First-principles data

| compound | symmetry | functional | remark | energy of mixing from Sn2S3Se and Sn2S3Te in the P-1 structure [meV/atom] |
|---|---|---|---|---|
| Sn4S6TeSe | P1 | r²SCAN | doubtful: it includes the strain energy of another functional's geometry | 5.170 |